DFT results

With HSE, we obtain for Cl15MnPa6 in Fmm2 a highest Mn on-site moment magnitude within atom-centered spheres of 1.66 μ_B and a highest Pa on-site moment magnitude within atom-centered spheres of 1.04 μ_B.

With HSE, we obtain for Ba4Cu2Sc2O9 in Fmmm a highest Cu on-site moment magnitude within atom-centered spheres of 0.55 μ_B.

With HSE, we obtain for Ba2Mn3O7Y in Pmmm a highest Mn on-site moment magnitude within atom-centered spheres of 3.78 μ_B.

Calculations on CoGaNiO4 in P4122 with HSE yield a highest Ni on-site moment magnitude within atom-centered spheres of 1.70 μ_B.

With HSE, we obtain for huntite-type B4Fe3O12Sm (remark: 4f moments left out) a highest Fe on-site moment magnitude within atom-centered spheres of 4.08 μ_B.

Calculations on Cl3Cs2FV in Immm with HSE yield a highest V on-site moment magnitude within atom-centered spheres of 2.29 μ_B.

Calculations on Cl5Cs3Ni in P-1 with HSE yield a highest Ni on-site moment magnitude within atom-centered spheres of 1.69 μ_B.

With HSE, we obtain for Li3Ni4O8 in C2/m a highest Ni on-site moment magnitude within atom-centered spheres of 0.89 μ_B and a highest O on-site moment magnitude within atom-centered spheres of 0.14 μ_B.

With HSE, we obtain for Br10La6Tc in P-1 a highest Tc on-site moment magnitude within atom-centered spheres of 0.26 μ_B and a highest La on-site moment magnitude within atom-centered spheres of 0.15 μ_B.

With HSE, we obtain for MnO5Sr2Tl in P4/mmm a highest Mn on-site moment magnitude within atom-centered spheres of 3.15 μ_B.

With HSE, we obtain for Ce2CsS6 in Amm2 a highest Ce on-site moment magnitude within atom-centered spheres of 0.95 μ_B.

Calculations on Br4Cs2Cu in P4/mmm with HSE yield a highest Cu on-site moment magnitude within atom-centered spheres of 0.54 μ_B.

With HSE, we obtain for Pa3N4Se in P4/mmm a highest Pa on-site moment magnitude within atom-centered spheres of 0.25 μ_B.

Calculations on F2Na2O5U2 in I4/mmm with HSE yield a highest U on-site moment magnitude within atom-centered spheres of 0.88 μ_B.

Calculations on RbBiMnF6 in P312 with HSE yield a highest Mn on-site moment magnitude within atom-centered spheres of 4.29 μ_B.

Calculations on CeCl6Hg2In3 in C2/m with HSE yield a highest Ce on-site moment magnitude within atom-centered spheres of 0.98 μ_B.

Calculations on AlB2Mn2O8Y in Pc with HSE yield a highest Mn on-site moment magnitude within atom-centered spheres of 4.30 μ_B.

Calculations on F6InV in R-3 with HSE yield a highest V on-site moment magnitude within atom-centered spheres of 1.55 μ_B.

With HSE, we obtain for Bi2O4Yb in P21/m a highest Yb on-site moment magnitude within atom-centered spheres of 0.81 μ_B.

With HSE, we obtain for Na6PdF12 in P-1 a highest F on-site moment magnitude within atom-centered spheres of 0.48 μ_B.

With HSE, we obtain for AgAuF5 in P-1 a highest Ag on-site moment magnitude within atom-centered spheres of 0.56 μ_B.

With HSE, we obtain for BaO4RhSr in I4mm a highest Rh on-site moment magnitude within atom-centered spheres of 0.52 μ_B and a highest O on-site moment magnitude within atom-centered spheres of 0.17 μ_B.

With HSE, we obtain for MoO2 in Fm-3m a highest Mo on-site moment magnitude within atom-centered spheres of 1.30 μ_B.

With HSE, we obtain for CoO3RbYb in Cmcm a highest Co on-site moment magnitude within atom-centered spheres of 2.40 μ_B and a highest Yb on-site moment magnitude within atom-centered spheres of 0.97 μ_B.